Simulation summary

thorium gold silicide (ThAuSi) (No. 187); r2SCAN meta-GGA; density 11.36 g/cc; ΔE vs. competing phases -27 meV/atom; E_coh 5.51 eV/atom; density of states at the Fermi energy 0.76 per eV per atom
potassium gold sulfide (KAuS) (No. 63); HSE06 with spin-orbit coupling; E_inv (HSE06, negative for inverted bands) 3.16 eV; HSE06+SOC band gap 2.94 eV; topological gap (HSE06) 0.00 eV
chalcopyrite-type LiPN2; PBEsol, with HSE06's band energies; weighted electron mobility μ(m*_DOS/m_e)^(3/2) 89 cm²/(V s); electron mobility along [001] (tetragonal) or [0001] (trigonal or hexagonal) 320 cm²/(V s)
Ag6Pb3ZnFe2S12 (No. 82); r2SCAN meta-GGA (remark: the magnetic order is undecided); largest site-resolved magnetic moment 3.43 μB; saturation magnetization 0.16 T; unsigned degree of spin polarisation at E_F 68 %; energy of the lowest non-ferromagnetic order relative to the ferromagnetic state 1 meV per magnetic atom
MnP-type WP (Pnma); Ziman's formula (on r2SCAN's electron-phonon coupling, with PBEsol's spin-orbit correction); r2SCAN phonon-limited temperature coefficient of resistivity α at 300 K with any correction for spin-orbit coupling 0.376 % per K
indium monoxide (InO) (No. 139); r2SCAN meta-GGA; rigidity modulus 27 GPa; elastic modulus (E) 75 GPa
Ba2Tl3Sn (P3m1); r2SCAN meta-GGA; E_form -0.53 eV/atom
strontium copper oxide (SrCu2O2) (No. 141), (103) face; r2SCAN+U; surface energy 0.93 J m-2
Rb2In2As2O (C2/m), (001) surface; r2SCAN+rVV10; E_vac − E_VBM 3.56 eV
Rh2Se3 (R-3m); r2SCAN+rVV10; rigidity modulus 36 GPa; elastic modulus (E) 92 GPa
magnesium copper silicide (Mg2Cu3Si) (No. 194); r2SCAN meta-GGA; total magnetic moment per atom 0.00 Bohr magnetons per atom
GaV3O9 (C2/m); r2SCAN+U, of the electrons alone, at long wavelengths; optical birefringence 0.315; refractive index n 2.312